Task: estimate the RPBE//rev-vdW-DF2 result for dissociation of adsorbed cyclo[C(CCH3)CCHCHCH] into cyclo[C(CCH2)CCHCHCH]* and H* on Al/Ni-terminated NiAl(110).
Answer: activation barrier from the adsorbed reactant 0.78 eV

Q: What does r2SCAN+rVV10//rev-vdW-DF2 give for the reaction Ti(CH3CH(CH3)O)(CH3C(CH3)O)* → Ti(CH3CH(CH3)O)* + CH3C(CH3)O* on Si-terminated C54-TiSi2(111) (remark: the same calculation in rev-vdW-DF2 missed its lab check; the barrier may be too low, as DFT didn't follow the whole path)?
A: The activation barrier from the adsorbed reactant is 0.87 eV.

Q: What does RPBE//rev-vdW-DF2 give for the dissociation of adsorbed SiH4 into adsorbed SiH3 and H on (CH3)3CN-precovered Mo(110) (2.9 (CH3)3CN per nm²) (1.75 nm² of surface per periodic cell) (remark: it may split as it lands)?
A: The activation barrier from the adsorbed reactant is 0.22 eV.

Q: What does RPBE//rev-vdW-DF2 give for the reaction Rh(cyclo[CCHCHCHCH])(CO)2* → Rh(CO)2* + cyclo[CCHCHCHCH]* on Rh(211) (remark: the saddle has no imaginary mode on a rigid slab; the barrier may be too low, as DFT didn't follow the whole path)?
A: The activation barrier from the adsorbed reactant is 0.80 eV.

Q: What does optB88-vdW//rev-vdW-DF2 give for the reaction Ti(CH3CH(CH3)O)3(NH)* → Ti(CH3CH(CH3)O)2(NH)* + CH3CH(CH3)O* on N/Ti-terminated TiN(100) (remark: the same calculation in rev-vdW-DF2 missed its lab check)?
A: The activation barrier from the adsorbed reactant is 1.33 eV.

Q: What does optB88-vdW//rev-vdW-DF2 give for the reaction Pt(CH3)2(a) → Pt(CH2)(CH3)(a) + H(a) on PtSi(011), Si termination, b < a < c axis convention (remark: the same calculation in rev-vdW-DF2 missed its lab check; a pose with a barely broken bond is lower)?
A: The activation barrier from the adsorbed reactant is 1.56 eV.

Task: estimate the RPBE//rev-vdW-DF2 result for *CH3CCH2 → *CH3CCH + *H on theta-CuAl2(001) (Al-terminated).
Answer: activation barrier from the adsorbed reactant 1.15 eV

Q: What does RPBE//rev-vdW-DF2 give for the reaction SiH3SiH* → SiH3* + SiH* on Si-terminated tetragonal MoSi2(112)?
A: The activation barrier from the adsorbed reactant is 0.66 eV.

Task: estimate the rev-vdW-DF2 result for the dissociation of adsorbed HCOOH into adsorbed COOH and H on CO-precovered Ru(0001) (9.8 CO per nm²) (1.02 nm² of surface per periodic cell) (remark: this method missed its lab check on clean surfaces' barriers).
Answer: activation barrier from the adsorbed reactant 1.04 eV, reverse activation barrier from the separately adsorbed products 1.07 eV and energy of the transition state less that on the clean surface, both relative to the gas 0.46 eV

Q: What does r2SCAN+rVV10//rev-vdW-DF2 give for the reaction AlCpCl* → Al(Cp)* + Cl* on Al-terminated RuAl(100) (remark: the same calculation in rev-vdW-DF2 missed its lab check; the top lies below the separated reactants or products)?
A: The activation barrier from the adsorbed reactant is 0.31 eV.

Q: What does rev-vdW-DF2 give for the dissociation of adsorbed N2H4 into adsorbed NH2NH and H on NH-precovered Ir(111) (3.9 NH per nm²) (1.03 nm² of surface per periodic cell) (remark: this method missed its lab check on clean surfaces' barriers; the layer has a lower arrangement that the search missed; the search may have missed a lower arrangement of the layer)?
A: The activation barrier from the adsorbed reactant is 0.71 eV, the reverse activation barrier from the separately adsorbed products is 0.62 eV and the energy of the transition state less that on the clean surface, both relative to the gas is 0.51 eV.

Q: What does RPBE//rev-vdW-DF2 give for the reaction cyclo[CH2CH2CH2CH2CH2]* → cyclo[CH2CH2CH2CH2CH]* + H* on Ni-terminated δ-Ni2Si(100) (axes b < a < c)?
A: The activation barrier from the adsorbed reactant is 1.07 eV and the energy of the transition state relative to the gas-phase reactant is 1.17 eV.

Q: What does rev-vdW-DF2 give for the reaction CuO(Cp)* → Cu(Cp)* + O* on Cu(111) (remark: this method missed its lab check; the saddle has no imaginary mode on a rigid slab)?
A: The activation barrier from the adsorbed reactant is 0.29 eV.

Task: estimate the rev-vdW-DF2 result for the reaction Co(Me-amd)2* → Co(CH3NC(CH2)NCH3)(Me-amd)* + H* on Si-terminated CoSi2(111) (Me-amd: N,N'-dimethylacetamidinate) (remark: this method missed its lab check).
Answer: activation barrier from the adsorbed reactant 0.68 eV and energy of the transition state relative to the gas-phase reactant -3.42 eV

Q: What does RPBE//rev-vdW-DF2 give for CH2CH* dissociation to C2H2* + H* over the Ru/Si-terminated CsCl-type RuSi(110) slab?
A: The activation barrier from the adsorbed reactant is 0.85 eV.

Task: estimate the r2SCAN+rVV10//rev-vdW-DF2 result for the reaction Al(CH3)3Cl* → Al(CH3)2Cl* + CH3* on Al-terminated γ-TiAl(110) (remark: the same calculation in rev-vdW-DF2 missed its lab check; the slab's lower magnetic state isn't used).
Answer: activation barrier from the adsorbed reactant 0.32 eV